Calculated properties

amorphous In70Zn13Ge11Al6 oxide by r2SCAN (remark: a learned potential made the glass) → static dielectric constant 14.9
amorphous silicon aluminum oxynitride (Si₀.₉₅Al₀.₀₅O₁.₁₈N₀.₅₃) by a learned potential → density 2.566 g/cm³, number density (ρN) 77.07 atoms/nm³, average cation coordination number 4.001
amorphous Sn₀.₇₃Ga₀.₂₁Zr₀.₀₆Ox by r2SCAN (remark: a learned potential made the glass) → static dielectric constant 15.7
amorphous Hf₀.₉₂Lu₀.₀₈Ox by r²SCAN+rVV10 (remark: a learned potential made the glass) → density 9.472 g/cm³, Young's modulus 146 GPa, average cation coordination number 6.40, bond length averaged over all bonds 2.117 angstrom, formation energy per atom (E_form) -3.73 eV atom⁻¹